Computed values

Task: estimate the r2SCAN+rVV10 result for the (0001) facet of MnZrI6 (#163).
Answer: VBM depth below vacuum 6.17 eV

Q: What does an optimally tuned hybrid (PBE-based) give for Al2SiTe (#122)?
A: The short-range HFX fraction αSR (tuned) is 23.7 % and the quadratic spread of the Wannier function used to tune the functional is 4.07 Å².

Q: What does r²SCAN give for the (011) facet of CsLaCdS3 (#63)?
A: The surface energy per unit area is 0.40 J m⁻².

Q: What does r2SCAN+rVV10 give for Y5Si3 (P63/mcm)?
A: The bulk modulus B0 is 77 GPa.

Task: estimate the r²SCAN result for Sc3Sb2Se (P-3m1).
Answer: ΔHf -1.34 eV/atom

Task: estimate the r²SCAN result for Na3Ba7Pt2 (#65).
Answer: ΔHf -0.38 eV/atom

Task: estimate the the RPA on parting layers (on PBEsol's orbitals, with r2SCAN+rVV10's spacing and relaxation) result for claudetite I (arsenious oxide).
Answer: E_exf (RPA) 12.5 meV/Å²

Q: What does r²SCAN give for LuYRh8B8 (P-4m2)?
A: The V/N is 11.5 A^3/atom.

Task: estimate the r2SCAN+U result for Na2MnSnO4 (#10).
Answer: largest site-resolved magnetic moment 4.26 μ_B, saturation magnetic polarisation Js 0.00 T and lowest energy among non-FM spin configurations, referenced to FM -5 meV per magnetic atom

Task: estimate the GGA-PBEsol result for the (021) facet of Al5Ge (#65).
Answer: electron work function 4.20 eV

Task: estimate the r²SCAN result for Nb12O29 (C2/m) (remark: the magnetic order is undecided).
Answer: magnetic moment per atom 0.03 μB/atom

Task: estimate the r²SCAN result for PbAu2F8 (#82).
Answer: density 7.41 g cm⁻³, energy above the lowest-energy combination of other phases -69 meV atom⁻¹ and E_coh 3.14 eV/atom